Simulation summary

At the r2SCAN level, a La2YO3(11-20) slab [P-3m1, no. 164] (10.5-Å-thick slab) shows a DOS within ~0.2 eV of E_F of 0.434 states/eV per atom.
At the PET-OMAD-S (machine-learned potential) level, the (100) surface of Ba2CaReO6 [I4/m] (5.9 Å film) shows a surface energy γ of 0.90 J/m2.
At the HSE06 level, an In_Pd center in BaPdNiGa [R3m, no. 160] (substituted fraction x = 1/8) shows a DOS within ~0.4 eV of E_F of 0.437 states/eV per atom.
At the rev-vdW-DF2 level, HfTeSCl2 [Cm, no. 8] shows a conduction-band effective mass of 0.43 m0.